DFT results

[LDA on r2SCAN+rVV10 geometries] freestanding (010)-oriented Hf0.5Zr0.5O2 thin film 7 cation layers thick, cut from the ferroelectric orthorhombic Pca2_1 phase, P ∥ c, alternating Hf/Zr planes, unpassivated (remark: not checked against measurements): surface energy per unit area (mean of both faces) = 2.15 J m⁻², ΔE_tot w.r.t. the bulk P21/c phase = 552.0 meV per cation, absolute value of the vacuum-level discontinuity across the film = 0.17 eV
[r2SCAN on r2SCAN+rVV10 geometries] Pbcn GeO2 (001) slab model (α-PbO2 prototype, 6 cation layers, no substrate), Miller indices referred to a 4.3 × 5.3 × 4.8 Å cell, 2×1 surface cell, 5 H2O adsorbed per 46 Å² cell on each surface (remark: the same calculation in r2SCAN+rVV10 missed its lab check): surface energy per unit area (mean of both faces, relative to the crystal and free H2O at 0 K) = -0.69 J m⁻², total-energy change on adsorption per H2O added to the pristine slab (negative if stabilizing) = -1.211 eV